Calculated properties

Calculations on Ba2InSbO6 [Fm-3m] with r2SCAN+rVV10 yield an atomic volume of 14.1 Å³ per atom.

With Boltzmann equation in r2SCAN, we obtain for ZrSnO4 [Cmmm, orthorhombic] an off-diagonal share of the lattice thermal conductivity at room temperature from r2SCAN Boltzmann transport of 1.23 %, a lattice thermal conductivity anisotropy ratio κ_max/κ_min at room temperature (BTE, r2SCAN) of 1.62, a κ_lat along the lowest-conductivity axis (T = 300 K, r²SCAN) of 24.21 W/m·K, a mean relative phonon linewidth at room temperature (BTE, r2SCAN) of 1.28 % and an isotropic average of the lattice thermal conductivity tensor at room temperature (Boltzmann transport, r2SCAN meta-GGA) of 29.75 W/m·K.

Calculations on Ti3B4 [Immm, orthorhombic] with DFT-r2SCAN yield a ρλ figure of merit of 14.2 10⁻¹⁶ Ω m², a minimum ρλ over the transport axes of 8.6 10⁻¹⁶ Ω m², a ρλ along the worst axis of 21.4 10⁻¹⁶ Ω m² and a signed spin polarisation of the current (majority +, minority −) of 0.00 %.

With Boltzmann equation in r2SCAN+U, we obtain for Mn3OF5 [C2/m, monoclinic] (remark: without scattering by spins) a maximum-to-minimum directional phonon thermal conductivity ratio at room temperature from r²SCAN+U of 1.48, a lattice thermal conductivity κ_l along the lowest-conductivity direction, calculated with r²SCAN+U at room temperature of 4.12 W/m·K and a directionally averaged κ_L at room temperature (BTE, r2SCAN+U) of 4.90 W/m·K.

Calculations on AgInGeSe4 [I-4, tetragonal] with HSE06 with spin-orbit coupling where it matters, at 300 K yield a m*_DOS,e (HSE06) of 0.17 mₑ.

With DFT-r2SCAN, we obtain for Tb7Cu3Te12 [P1, triclinic] a lattice thermal conductivity κ_a at room temperature from r2SCAN BTE calculations of 1.58 W/m·K, a r2SCAN lattice thermal conductivity κ_L in the b direction at room temperature from the phonon Boltzmann equation of 1.55 W/m·K, a phonon thermal conductivity along the c axis at room temperature from r2SCAN Boltzmann transport calculations of 0.86 W/m·K, a phonon mean free path at 50% cumulative lattice thermal conductivity at room temperature (BTE, r2SCAN) of 48.5 nm, an isotopically pure average lattice thermal conductivity at room temperature (r2SCAN, BTE) of 1.33 W/m·K and a proportion of heat-carrying phonon scattering due to four-phonon interactions in an r2SCAN BTE calculation at room temperature of 6.6 %.

With r2SCAN+U, we obtain for Ag2CuTiO4 [P2/m, monoclinic] an atomic volume of 12.6 Å³ per atom.

With r2SCANh, we obtain for chalcopyrite CuBSe2 a net magnetization of 0.00 Bohr magnetons per atom.

With perturbation theory (r2SCAN), we obtain for YCu2ScTe4 [P3m1] (temperature: 300, bands: hse06, carriers: holes, doping: 19) an electronic relative permittivity ε_el provided to AMSET of 12.2.

With AMSET without the carriers' screening of phonons (r2SCAN's bands fitted to HSE06's, with spin-orbit coupling), we obtain for BeSnSb2 [I-42d, tetragonal] an AMSET-predicted Seebeck coefficient α at n_h = 10¹⁹ cm⁻³ and T = 900 K of 222 μV K⁻¹, an inverse hole lifetime due to polar phonons in the impurity-free crystal at 900 K of 17.3 per ps, a fraction of hole scattering due to polar phonons in the pure crystal at 900 K of 76 % and a hole conductivity σ_p from AMSET (10¹⁹ holes/cm³, 900 K) of 424 S/cm.

Calculations on In2BiTe [R-3m, rhombohedral] with r2SCAN+rVV10 yield a calculated band gap E_g of 0.00 eV.

With AMSET without the carriers' screening of phonons (r2SCAN's bands fitted to HSE06's, with spin-orbit coupling), we obtain for RuAsTe [P2_1/c, monoclinic] a μ_e (AMSET, 600 K) of 29 cm²/Vs, an n-type PF_max at 600 K calculated with AMSET of 33.6 μW/(cm K²), a thermoelectric power from AMSET for 10¹⁹ electrons/cm³ at 600 K of -454 μV K⁻¹, a peak n-type ZT at 600 K with an assumed lattice thermal conductivity of 1.10, a second-best-axis μ_n at 600 K computed with AMSET of 34 cm²/Vs and a polar optical phonon scattering rate of electrons in the pure crystal at 600 K of 56.3 per ps.

Calculations on Pb3S2Br2 [C2/m, monoclinic] with optB86b-vdW yield a volumetric mass density of 6.34 g cm⁻³ and a formation energy ΔE_cp relative to the most competing phases of 34 meV atom⁻¹.

Calculations on zinc tantalate [Imm2, orthorhombic] with derived from HSE06, and from the Bethe-Salpeter equation (on r2SCAN's bands, from G0W0's gap), with any spin-orbit correction yield an optical gap (first bright exciton, SOC-corrected) of 4.62 eV.

With DFT-HSE06, we obtain for ScGa3N4 [Cm, monoclinic] a net magnetization of 0.00 Bohr magnetons per atom.

Calculations on NbO(AsO4) [P4/n] with G0W0@r2SCAN yield an electron Fermi-surface complexity factor from one-shot GW of 1.6, a G0W0 electron effective mass along the lightest direction of 0.64 mₑ, a largest principal electron effective mass (G₀W₀) of 6.04 mₑ, an assured G₀W₀ conduction-band complexity factor of 1.6 and an assured m*_DOS,e (G₀W₀) of 1.27 mₑ.

Calculations on Be4Te3Se [P-4m2, tetragonal] with perturbation theory (r2SCAN) yield an electronic relative permittivity ε_el provided to AMSET of 6.6.

Calculations on BaHo2NiO5 [Immm, orthorhombic] (temperature: 300) with r2SCAN+U (remark: without scattering by spins) yield a maximum directional κ_L at room temperature from the r2SCAN+U phonon Boltzmann transport equation of 4.05 W/m·K, a directionally averaged isotopically pure lattice thermal conductivity κ_lat at room temperature from the Boltzmann transport equation with r²SCAN+U of 3.48 W/m·K, a lattice thermal conductivity along the a axis at room temperature from the Boltzmann transport equation with r2SCAN+U of 4.05 W/m·K, a b-axis lattice thermal conductivity κ_l at room temperature from Boltzmann transport theory at the r²SCAN+U level of 3.58 W/m·K and a r²SCAN+U Boltzmann transport lattice thermal conductivity κ_lat along [001] at room temperature of 2.78 W/m·K.

With r2SCAN+rVV10, we obtain for wurtzite ZnTe [P63mc] a lowest zone-center optical phonon frequency of 41 cm-1 and a maximum zone-center phonon frequency with LO-TO splitting of 209 cm-1.

With HSEsol, we obtain for MgSnP2 [I-42d, tetragonal] a calculated band gap E_g of 2.15 eV.

Calculations on the (51-1) facet of Ge2AsTe4 [C2/m, monoclinic] with r2SCAN+rVV10 yield a WF of 4.94 eV.

With Meep, on r2SCAN, we obtain for RuAl2 [I4/mmm, tetragonal] a dense-line contrast of the mask of 94.7 % and a two-pitch best-focus delta of the mask of 5.2 nm.

Calculations on SbTe2 [P-3m1, trigonal] with r2SCAN+rVV10 yield an intraband plasma frequency for a-axis polarisation of 4.87 eV, an unscreened plasma frequency along b of 4.87 eV, a Drude plasma frequency for E ∥ c of 4.93 eV and an ω_p (maximum over directions) of 4.93 eV.

With DFT-r2SCAN, we obtain for Y2Fe2Si2C [C2/m, monoclinic] a volumetric mass density of 5.41 g cm⁻³, a formation energy ΔE_cp relative to the most competing phases of -42 meV atom⁻¹, an E_coh per atom of 5.55 eV atom⁻¹ and a density of states at the Fermi level of 0.32 per eV per atom.